First-principles data

TiNb2N in P4/nmm by PBEsol => volume per atom 14 A^3/atom